First-principles data

| formula | space group | theory | formation energy from the elements [eV atom⁻¹] |
|---|---|---|---|
| Mg₈Sn₈Sb₁₅As | C2 | HSEsol | -0.20 |